Simulation summary

tetragonal TlPb$_{2}$Br$_{5}$ in I4/mcm, No. 140
functional: r²SCAN+rVV10
V/N: 30.7 Å3/atom

monoclinic Co$_{4}$Fe$_{5}$Ge$_{3}$O$_{16}$ in Cm, No. 8
functional: r²SCAN+U
volumetric mass density: 5.47 g/cc
energy above the lowest-energy combination of other phases: 22 meV atom⁻¹

trigonal BC$_{4}$N in P3m1, No. 156
functional: r²SCANh
ΔE$_{f}$: -0.27 eV/atom

YbOsIrB2 in Fdd2, no spin
functional: r2SCAN
V/N: 14.5 Å3/atom